Simulation summary

- pristine Co(0001), surface Co atom (bonded to 9 Co, and to O and C of the adsorbate; 0.1 Å above the adsorbate-free surface's top heavy atom; one of 2 alike) beside reacted W(CO)6 (split into C5O5W (on Co) and CO (on Co)), coverage = 1.19/nm2: RPBE ΔSCF on r2SCAN+rVV10 geometries (remark: its lab check passed, but had no case like this; other products may be lower; about the mean of a spin-split line) Co 2p3/2 CLS relative to the substrate component -0.21 eV
- bare TiN(100), bis(cyclopentadienyl)ruthenium adsorbed on a full inhibitor layer of 3-hexyne (bound by hexyne → C6H9* + ½ H2; 2.8 per nm²), less one molecule per cell,, 1.78 nm² cell: r2SCAN+rVV10 nearest-neighbour distance from the molecule's C to surface Ti 2.91 Å, height of the precursor's Ru relative to the undisturbed layer's topmost non-H atom 0.2 Å, total Bader charge of the adsorbed molecule -0.01 e
- gas-phase reaction PtHMe(cod) → Pt(cod) + CH4, cod: 1,5-cyclooctadiene: transition-state theory on r2SCAN-D4//PBE0-D3(BJ) (remark: not checked against measurements; the saddle lies below the separated products) log10 of the high-pressure-limit rate constant in s⁻¹ at 200 °C -2.4, log10 of the high-pressure-limit rate constant in s⁻¹ at 300 °C 1.1, log10 of the high-pressure-limit rate constant in s⁻¹ at 400 °C 3.4
- Rh(111) surface reaction step RhF₆(s) + AlH₂(s) → RhF₅(s) + AlH₂F(s), with (s) denoting an adsorbed surface species: rev-vdW-DF2 (remark: this method puts whole depositions too far uphill; a bond is so stretched that an adsorbate may be little more than its pieces) ΔE of reaction with adsorbates at infinite separation -3.43 eV
- amorphous phase of In-Ga-Zn-O with 3:1:1 cation stoichiometry, O atom (bonded to 3 In and 1 Ga; 2.97 Å from the defect) at an O vacancy holding two H (charge 0; as two H on metals; the missing O was bonded to 2 In and 2 Zn; nearest metals Zn at 1.9 Å, In at 2.2 Å, Zn at 2.5 Å, In at 2.5 Å and Zn at 3.0 Å): HSE06 on r2SCAN geometries (remark: such values missed their lab check; a learned potential made the glass) ¹⁷O quadrupolar coupling constant C_Q -1.36 MHz
- the aqueous cleavage of the Si-N bond of SiF3-N(SiH3)2 (a cluster model of silicon nitride) by HF with HCl, 3 further explicit waters, etchant at 1 mol/L, its parts already together, associative path: B3LYP-D4/C-PCM (remark: this method missed its lab check; ωB97M-V's Si-N barriers are far below those from measured etch rates) Gibbs free energy increase at 25 °C between the two points that define the ωB97M-V barrier 45.6 kJ/mol
- low-density a-InGaZnO₄ model with ρ = 5.24 g·cm⁻³, Zn atom (bonded to 4 O at 1.91 to 2.04 Å), melt-quench model no. 5, without defects: r2SCAN with semicore states (remark: such values missed their lab check; a learned potential made the glass) zinc-67 quadrupolar coupling C_Q 25.4 MHz
- non-crystalline In-Ga oxide of metal composition In:Ga = 3:1, In atom (neighbours O at 2.07, 2.09, 2.11, 2.13 and 2.36 Å; nearest metal In at 3.26 Å; 1.96 Å from the defect) at an O vacancy holding one H (charge 0; as H on metal; the missing O was bonded to 4 In; nearest metals In at 1.9 Å, In at 2.0 Å, In at 2.4 Å, In at 3.8 Å and In at 3.8 Å): HSE06 on r2SCAN geometries (remark: not checked against measurements; a learned potential made the glass; it may ionize in a larger cell; this method's Ga and In couplings were 30 to 70% too small in two measured radicals; the isotropic part lacks core polarization; this form is never the stable one in HSE06) a_iso(¹¹⁵In) 487 MHz, ¹¹⁵In HFCC (smallest-magnitude principal component) 466 MHz, ¹¹⁵In HFCC (intermediate-magnitude principal component) 470 MHz, ¹¹⁵In HFCC (largest-magnitude principal component) 526 MHz
- amorphous phase of In-Ga-Zn-O with 5:1:6 cation stoichiometry, O atom (bonded to 1 In and 3 Zn; 3.05 Å from the defect) at an O vacancy (charge 0; the missing O was bonded to 1 In, 1 Ga and 2 Zn; nearest metals Ga at 1.7 Å, In at 1.8 Å, Zn at 1.9 Å, Zn at 2.8 Å and Zn at 2.9 Å): HSE06 on r2SCAN geometries (remark: such values missed their lab check; a learned potential made the glass) ¹⁷O quadrupolar coupling constant C_Q 1.58 MHz
- a 3-atom Sn cluster on Si(111), with one H on each top Si atom, lowest heaped or upright form: r2SCAN+rVV10 closest Sn···Sn contact within the cluster 2.73 Å, minimum distance to surface H atoms 2.21 Å, net atomic charge summed over the cluster, Bader method 0.18 e, sum of the Hirshfeld spin moments of the cluster atoms 0.0 Bohr magnetons, E_adh, frozen free-cluster reference (positive = bound) 0.69 eV
- O-covered Ir(111) (0.25 ML, fcc sites, 2×2), reacted acetic acid (split into C2H3O (on Ir and O) and OH (on Ir)), coverage = 0.98/nm2: r2SCAN on r2SCAN+rVV10 geometries (remark: other products may be lower) Φ_(surface+adsorbate) 5.08 eV
- NH₂/NH-terminated β-Si₃N₄(0001) (6.0 NH₂ nm⁻², 6.0 NH nm⁻²), band of the N-H stretch of hydrogen-bonded NH bonded to two Si (2 modes per cell) at the reacting site after the step N-H* + SiMe2(NMe2)2 → N-SiMe2(NMe2)* + HNMe2, 1.5 nm² surface cell: rev-vdW-DF2 (remark: not checked against measurements; the product may have lower forms) integrated IR absorption intensity per cell, polarised along the surface normal 58 km/mol
- Si4O5N2 on Si(001), Si atom (bonded to 1 O at 1.67 Å, 1 H at 1.73 Å, 1 N at 1.75 Å and 2 Si at 2.36 to 2.41 Å; bonded to the added H; 0.8 Å into the Si from the interface) at interstitial H (charge -1; 1.9 Å into the Si from the interface) in a stack: PBEsol ΔSCF on HSE06 geometries (remark: atoms' shifts narrowly missed their lab check; one small model of the interface; the frozen core made Si's shifts 12% too large in test molecules) Si 2p core-level shift (CLS) referenced to the same atom in the defect-free cell -0.85 eV, initial-state part of the defect-induced Si 2p BE shift (same atom, with vs. without the defect) -0.74 eV, final-state relaxation contribution to the Si 2p BE shift vs. the same atom with no defect -0.11 eV
- gas-phase IrH(CO) fragmenting into Ir(CO) and atomic hydrogen: ωB97M-V//ωB97X-D3(BJ) (remark: not checked against measurements; includes a large, rough spin-orbit shift) bond dissociation energy at 0 K 2.63 eV
- rock-salt magnesium oxide, Ni(Mg): DFT (r2SCAN) QTAIM charge of the Ni atom with the defect in the +2 charge state 1.51 e, QTAIM charge of the Ni atom with the defect in the +1 charge state 1.39 e, QTAIM charge of the Ni atom with the defect in the 0 charge state 1.21 e, QTAIM charge of the Ni atom with the defect in the -1 charge state 0.64 e
- gas-phase oxidative addition RhCp + H2 → RhH2Cp: ωB97M-V on a saddle from the learned potential OrbMol-v2 (remark: not checked against measurements; DFT didn't confirm this saddle) transition-state electronic energy relative to the separated reactants (triplet path, step 1 of 2) -3.0 kJ/mol, transition-state electronic energy relative to the separated reactants (triplet path, step 2 of 2) -41.9 kJ/mol